Computed values

compound  symmetry  case  theory  remark  result
Ga on Si's site near the interface of amorphous SiO2 on amorphous InGaZnO4  -  1.8 Å into the amorphous SiO2 from interface 2, at a site bonded to 4 O  DFT-HSE06  one site in one model; a metastable level; not converged with the cell's size; this method missed its lab check  transition level above valence band of amorphous InGaZnO4 (0/-1) 0.82 eV; transition level below conduction band of amorphous InGaZnO4 (0/-1) 1.80 eV; transition level above valence band of amorphous SiO2 (0/-1) 1.86 eV; transition level below conduction band of amorphous SiO2 (0/-1) 5.61 eV
InAl3As4 (indium aluminum arsenide)  P-43m  In-site Hf (Hf_In), atomically ordered alloy, each species in equilibrium with its pure elemental phase  rev-vdW-DF2 with HSE06 band edges  not checked against measurements  formation energy with Fermi level in mid gap 0.42 eV; most stable charge with Fermi level in mid gap 1 e
W  Pm-3n  vacancy-mediated Mn diffusion, W-site substitutional–vacancy pair, vacancy also on the W site  PBEsol on r2SCAN geometries  not checked against measurements  migration barrier (in all three dimensions) 2.76 eV; top of the highest hop in which the guest moves (above the lowest guest-vacancy pair) 2.58 eV; solute-vacancy binding energy (positive if they attract) -0.01 eV
α-cristobalite SiO2(101) surface with 4.9 NH2/nm²  -  band of the Si-N stretch of NH2 bonded to Si (mixed with the motion of the slab's own bonds; 4 modes per cell) at the reacting site after the step N-H* + HfCl4 → N-HfCl3* + HCl, in-plane cell area of 1.6 nm²  DFT-PBEsol  one of several forms of this termination; the product may have lower forms  mean length of the stretching bonds 1.715 Å
MgAl2O4 spinel  Fd-3m  Ru on Al's site  DFT-r2SCAN  -  Bader charge of the Ru atom (defect charge +2) 2.16 e; Bader charge of the Ru atom (defect charge +1) 1.85 e; Bader charge of the Ru atom (defect charge 0) 1.45 e; Bader charge of the Ru atom (defect charge -1) 0.97 e
AlH(CH3)I* dissociating to AlH(CH3)* + I* on Al/Cu-terminated θ-CuAl2(101)  -  -  RPBE//rev-vdW-DF2  the saddle has no imaginary mode on a rigid slab  activation barrier from the adsorbed reactant 0.06 eV; energy of the transition state relative to the gas-phase reactant -0.84 eV
hydroxylated hexagonal La2O3(0001), with 10.0 OH per nm²  -  C atom (in C8H20N2OTa; bonded to N and 3 C) of the adsorbed product of the step O-Ta(NtBu)(NEt2)2* + H2O → O-Ta(NtBu)(NEt2)(OH)* + HNEt2 (earlier: Ta(NtBu)(NEt2)3 binds at O-H and loses NEt2 as HNEt2), coverage 0.83 per nm²  r2SCAN ΔSCF on r2SCAN+rVV10 geometries  its lab check passed, but had no case like this; one of several forms of this termination; the surface is metastable, as it has a lower form; the product may have lower forms; a little less sure, as it converged slowly  core-level C 1s binding energy (from the vacuum level of the adsorbate-free surface, calibrated to one measured line) 289.49 eV
InGaAs2 (indium gallium arsenide)  -  PKA on the In sublattice, ZB with CuAu ordering, 4 As nearest neighbours, 144-atom cell, 0 K, PKA direction ~3° off [100], 56° off the nearest-neighbour bond, straight-line miss distance 1.9 Å at the As atom 4.5 Å ahead  r2SCAN molecular dynamics  -  greatest kinetic energy of any other atom (after a recoil of 18.8 eV) 4.7 eV; greatest kinetic energy of any other atom (after a recoil of 20.6 eV) 6.1 eV
gas-phase abstraction Ti(CH3)2Cp2 + CH3 → Ti(CH2)(CH3)Cp2 + CH4  -  -  ωB97X-D3(BJ)  -  activation entropy at 298 K and 1 bar (from separated reactants, doublet path) -136.2 J/(mol K); zero-point contribution to the activation enthalpy (from separated reactants, doublet path) -1.6 kJ/mol
wurtzite GaN  P63mc  S on N's site next to a vacancy of Ga, charge -1, spin 1/2, about C1 symmetry, nucleus: Ga with 4 N at 1.93 to 1.96 Å, 1.93 Å from the atom with the most spin  DD-PBE0 on HSE06 geometries  the isotropic part lacks core polarization  isotropic ⁶⁹Ga hyperfine coupling a -97.0 MHz; axial ⁶⁹Ga hyperfine coupling b (A∥ = a + 2b) 0.97 MHz
zinc blende InP  -  P–N defect pair (P_In–N_P), charge +1, spin 1/2, about C3v symmetry, nucleus: P with 3 P at 2.26 Å, part of the defect, 3.23 Å from the atom with the most spin  PBEsol on HSE06 geometries  this charge is never the stable one; the isotropic part lacks core polarization; in a test radical the isotropic part was over 25% off the all-electron value  isotropic ³¹P hyperfine coupling a 504 MHz; axial ³¹P hyperfine coupling b (A∥ = a + 2b) 26.4 MHz
Au atom occupying an Ir site in amorphous Ir45Ta55  -  averaged over sites  DFT-r2SCAN  not checked against measurements; a learned potential made the glass; only 2 sites gave a value; sites were chosen for an easy hop of the host's atom  binding energy to a neighbouring Ir vacancy (positive if they attract) 0.14 eV; barrier to hop into a neighbouring Ir vacancy 0.80 eV
H-capped 4H-SiC(11-20)  -  neutral Ga atom on Si's site, in-plane supercell area of 1.07 nm²  RPBE//r2SCAN+rVV10  r2SCAN+rVV10 missed its lab check  segregation energy from the fifth atomic layer to the top atomic layer (negative if favourable) 0.13 eV; segregation energy from the fifth atomic layer to the second atomic layer (negative if favourable) 0.06 eV; segregation energy from the fifth atomic layer to the third atomic layer (negative if favourable) -0.01 eV; segregation energy from the fifth atomic layer to the fourth atomic layer (negative if favourable) 0.00 eV; segregation energy from the fifth atomic layer to the top atomic layer, with that site's H gone to the gas as ½ H2 (negative if favourable) -1.00 eV
otherwise clean 2×1-reconstructed Si(001) surface  -  reaction I* + H* → HI(g) (recombinative desorption) at neighbouring atoms of two dimers in one row (Si-I and Ge-H), in-plane supercell area of 2.36 nm²  r2SCAN+rVV10  its k-points omit Γ, so the gap may be too wide  highest occupied level of the slab (before the step, relative to vacuum) -5.29 eV; lowest unoccupied level of the slab (before the step, relative to vacuum) -4.71 eV
Pca2_1 Hf0.5Zr0.5O2 (001) slab in vacuum (6 cation layers)  -  c as polar axis, alternating Hf and Zr planes, 1×2 cell, positive face terminated by 2 OH⁻ and negative face by 2 H⁺, 1 Ca for Hf with 1 O vacancy per cell of 53 Å², dopants in the mid-slab layers  r2SCAN+rVV10  not checked against measurements; includes a rearrangement of a face; sensitive to the arrangement of H; its sign can depend on which middle layer the dopants took  change on doping in the vacuum-level step (polarization's positive face minus polarization's negative face) -0.40 eV
hydroxyl-covered monoclinic HfO2(001) with a bridging OH density of 7.6 × 10¹⁴ cm⁻²  -  F atom (in ClF2; bonded to Cl) of reacted ClF3 (split into ClF2 (on Hf and O) and F (on Hf)), adsorption density 0.95 nm⁻²  r2SCAN ΔSCF on r2SCAN+rVV10 geometries  not checked against measurements; other products may be lower  initial-state part of the F 1s shift (relative to F bonded to Cl in gaseous ClF3, a mean over 3 such atoms) 0.18 eV
GaAs  F-43m  interstitial H at the As core of the Lomer edge dislocation, Burgers vector 1/2⟨110⟩, line along ⟨110⟩, glide plane (001), core structure: 5/7 ring, one defect per 16.0 Å of line  DFT-r2SCAN  this method missed its lab check in Si; may be much too strong, as the cell's other dislocations add to the shear; includes the potential of a charged line, which depends on the cell; the crystal between the cell's cores is strongly sheared  binding energy to the dislocation (positive if they attract, charge +1) 0.37 eV; binding energy to the dislocation (positive if they attract, charge -1) 1.43 eV
amorphous InGaZnO4 surface with 6.9 OH groups per nm²  -  band of the antisymmetric deformation of CH3 bonded to C (2 modes per cell) at the reacting site after the step O-H* + ZnEt2 → O-ZnEt* + C2H6, in-plane cell area of 1.2 nm²  r2SCAN+rVV10  not checked against measurements; one small patch, and a learned potential made the glass; noisy force constants; the product may have lower forms  infrared intensity (per cell, field normal to the surface) 1.7 km/mol
NiGe (nickel germanide)  Pnma  MnP prototype, b < a < c setting, pure shear stress on (101) along [010], other strains free to relax  DFT-r2SCAN  the structure may change to another form before the highest stress  stiffness of the softest long-wavelength acoustic wave (at 19.9% shear strain) -0.2 GPa
reaction Si3H8* → SiH3SiH2* + SiH3* on Si-terminated CoSi2(111) precovered with 1.3 iPr-amd per nm²  -  1.49 nm² cell, iPr-amd: N,N'-diisopropylacetamidinate  RPBE//rev-vdW-DF2  not checked against measurements  reaction energy (each species adsorbed separately) 0.17 eV
amorphous indium zinc oxide with an atomic In:Zn ratio of 2:1  -  O atom (neighbours Zn at 2.06 Å (which has 4 O), In at 2.12 Å (5 O), In at 2.16 Å (5 O), In at 2.52 Å (6 O); 1.9 Å from the defect) at an O vacancy (charge +2; the missing O was bonded to 3 In; nearest metals In at 1.9 Å, In at 2.2 Å, In at 2.5 Å, In at 3.0 Å and In at 3.2 Å), broadening = 1 eV, energy calibrated to expt. ZnO peak  LAK with a full core hole on r2SCAN geometries  such values missed their lab check; a learned potential made the glass  onset of the O K-edge absorption (where the cross-section reaches 0.25 Mb) 531.07 eV; centroid of the O K-edge absorption (over 528 to 548 eV) 538.21 eV; peak energy of the O K-edge absorption (1st of 4 peaks) 532.6 eV; peak energy of the O K-edge absorption (2nd of 4 peaks) 535.3 eV; peak energy of the O K-edge absorption (3rd of 4 peaks) 542.1 eV; peak energy of the O K-edge absorption (4th of 4 peaks) 546.2 eV
bare Si(111), with adatoms and rest atoms (2×2)  -  Zr atom (in Cl3Zr; bonded to 3 Cl, and to 2 Si of the surface) of reacted ZrCl4 (split into Cl3Zr (on Si) and Cl (on Si)), coverage 0.65 per nm²  HSE06 ΔSCF on r2SCAN+rVV10 geometries  not checked against measurements; the real surface's full reconstruction is left out; other products may be lower; less sure, as electrons probably drifted into a level that the hole pulls down; less sure for a transition metal in a compound  core-level Zr 3d5/2 binding-energy shift (relative to Zr bonded to 4 Cl in gaseous ZrCl4) -3.79 eV
a single Ti adatom on Ir(111) under 3% of biaxial compression  -  -  DFT-PBEsol  the same calculation in r2SCAN+rVV10 missed its lab check on metal adatoms  adsorption energy from the free atom (negative if bound) -6.881 eV
bixbyite In2O3  Ia-3  O-site Se (Se_O), q = +4, off-site relaxation to a geometry resembling Se_i + neighboring vacancy, w/o free-carrier scattering  HSE06 (partly with r2SCAN force constants) + T-matrix and Boltzmann transport  the same calculation in r2SCAN missed its lab check on dopants that give free carriers; the defect's scattering is probably a little low  threshold defect concentration (lowering the lattice thermal conductivity at 300 K by 10%) 5.3e+18 cm⁻³; threshold defect concentration (lowering the lattice thermal conductivity at 300 K by 50%) 1e+20 cm⁻³
CaF2  Fm-3m  interstitial Si, in the lowest form on its migration path  DFT-r2SCAN  a rival form or path lies close; not checked against measurements  relaxation volume (charge 0) 32.6 Å³
the second intermediate in the aqueous cleavage of the Si-Si bond of SiF2-Si on an edge of a ten-atom cage cut from silicon and capped with H, as on a (100) face (a cluster model of silicon) by NH2O⁻  -  3 further explicit waters, etchant at 1 mol/L, associative path; at this point: adduct  B3LYP-D4/C-PCM  -  Si-Si distance (bond to the leaving group) 2.449 Å
ZrSSe (Se-Zr-S from the bottom) on HfSe2 bilayer sliding from AbC AcB to AbC BaC stacking  -  site order bottom to top, uppercase = anion, coherently strained layers  optB86b-vdW  not checked against measurements; sensitive to the choice of valence shells  interlayer binding energy (in AbC BaC stacking) 21.38 meV/Å²; sliding barrier (out of AbC BaC stacking) 13.39 meV per unit cell; sliding barrier per area (out of AbC BaC stacking) 1.118 meV/Å²; sliding barrier (out of AbC AcB stacking) 13.25 meV per unit cell; peak interlayer shear stress (out of AbC BaC stacking) 263 MPa
protonolysis reaction MoCl5 + CH3C(O)OH → Mo(CH3C(O)O)Cl4 + HCl in the gas phase  -  -  ωB97X-D3(BJ) (ωB97X-V for some structures)  -  reaction entropy at 298 K and 1 bar -39.1 J/(mol K); zero-point contribution to the reaction enthalpy -12.1 kJ/mol
interface model of orthorhombic Hf0.5Zr0.5O2(100) on a-SiO2  -  Si atom (bonded to 4 O at 1.59 to 1.80 Å; 2.7 Å from the defect's centre; 4.5 Å into the amorphous SiO2 from the interface) at an O vacancy (charge +2; 5.7 Å into the amorphous SiO2 from the interface) in a stack  PBEsol ΔSCF on HSE06 geometries  atoms' shifts narrowly missed their lab check; one small model of the interface; the alloy is an ordered stand-in; includes a wider rearrangement of the stack; the frozen core made Si's shifts 12% too large in test molecules  core-level Si 2p binding-energy shift (relative to the mean line inside the amorphous SiO2 without the defect) 1.08 eV; initial-state part of the Si 2p shift (relative to the mean line inside the amorphous SiO2 without the defect) 1.33 eV; final-state (screening) part of the Si 2p shift (relative to the mean line inside the amorphous SiO2 without the defect) -0.25 eV
amorphous oxide with a metal composition of In:Ga:Zn = 10:1:1  -  O atom (neighbours Ga at 1.88 Å (which has 5 O), Zn at 1.93 Å (4 O), In at 2.13 Å (5 O); 1.88 Å from the defect) at an O vacancy (charge +2; the missing O was bonded to 2 In and 1 Zn; nearest metals Zn at 2.2 Å, In at 2.3 Å, In at 2.9 Å, Ga at 3.0 Å and In at 3.6 Å)  r2SCAN ΔSCF  not checked against measurements; a learned potential made the glass; without the cell's charged background, about 0.2 eV higher per unit of positive charge  core-level O 1s binding-energy shift (relative to its element's mean in the defect-free film) 0.36 eV
the reaction (CH3)3CNH2* → CH3C(CH2)(CH3)NH2* + H* on Rh(111) precovered with 1.9 acac per nm²  -  1.57 nm² cell, acac: acetylacetonate  harmonic transition-state theory on r2SCAN+rVV10//rev-vdW-DF2  the same calculation in rev-vdW-DF2 missed its lab check on clean surfaces' barriers; any barrier to entering the layer is left out; the slab's lower magnetic state isn't used; may be too fast, as any rise to the separated fragments isn't counted  log10 of the reaction probability per collision from the gas (300 °C, if the layer doesn't block it) 0.0
MFM capacitor of tetragonal (P4mm) KNbO3 (001) with its VN(001) top and bottom electrodes shorted  -  16 cation planes thick, ending in NbO2 below and KO above, rock-salt VN strained to fit the film, started as one domain, polarized toward the top interface, polarity named as it started  spin-polarized r2SCAN+rVV10 on geometries relaxed without spin  the same calculation in HSE06 missed its lab check; the film split into two opposed domains, so its polarization and field are only means; carriers spilled into the film in r2SCAN+rVV10, so barriers and fields reflect a pinned band edge, not the interface; rough, as the potential in the film isn't linear  electron barrier (interface that the polarization points away from) -0.33 eV; electron barrier (interface that the polarization points toward) -0.67 eV; hole barrier (interface that the polarization points away from) 2.25 eV; hole barrier (interface that the polarization points toward) 2.59 eV